Computed values

AgAuScY [P4mm, tetragonal] by SCAN+rVV10 (remark: doubtful: it includes the strain energy of another functional's geometry) → formation energy -0.8 eV/atom